Computed values

[r2SCAN+D3(BJ)] ScPoBr [Pmmn], neutral Br vacancy (V_Br), supercell of 24 atoms: avg. 1NN radial relaxation around the defect (+ outward, − inward) = 0.386 Å, maximum displacement of a host atom from its unrelaxed position = 0.386 Å
[HSE06] MoPd2 [R-3m], (0001) surface, 6.7 Å film (remark: doubtful: it includes the strain energy of another functional's geometry): surface energy σ = 0.99 J m-2
[PBEsol] NbMoSn4 [I4/mcm], Sb atom occupying a Sn lattice site (Sb_Sn), 1-in-16 replacement: N(E) within ~0.4 eV of EF = 0.582 states/eV per atom
[N12] Co2ZnAl3 [P4/mmm], (110) surface, film thickness 8.1 Å (remark: doubtful: it includes the strain energy of another functional's geometry): surface energy σ = 1.78 J m-2
[HSE06] Ag4SiO4 [P4_2/n], (001) surface, film thickness 4.6 Å: valence band maximum below the vacuum level = 6.58 eV
[optB88-vdW] YRu2Zn2C [P4/mmm], neutral Y vacancy (V_Y), supercell of 24 atoms: N(E) within ~0.4 eV of EF = 0.508 states/eV per atom
[revM06] CuInSnTeSe3 [P1] (remark: doubtful: it includes the strain energy of another functional's geometry): E_mix (ref. CuInSnTe4 and CuInSnSe4, both I-4) = 9.385 meV atom⁻¹
[BEEF-vdW] ZrTaMo2S8 [Pmm2], W atom occupying a Mo lattice site (W_Mo) (site 1 of 2), 1-in-4 replacement: N(E) within ~0.4 eV of EF = 0.515 states/eV per atom
[PBEsol+DMFT] Fe23RuSi4 [R3m]: highest long-lived on-site d-electron moment in the paramagnetic (PM) phase = 2.313 Bohr magnetons, largest instantaneous d-shell magnetic moment = 2.605 Bohr magnetons
[LDA] KLiS, (100) film, about 13 Å thick, with Cs for the outermost K: electron affinity χ = 0.99 eV
[HISS] scheelite-type YVO4: theoretical widest DOS gap near the Fermi level EF = 5.274 eV, theoretical ε(lowest unoccupied) − ε(highest occupied) = 5.274 eV; vs expt.: YVO4 (I41/amd): optical gap 4.0 eV (approximate absorption edge)
[r2SCAN] BaAgBiS3 [P2_1/m]: conduction-band effective mass = 0.40 m_e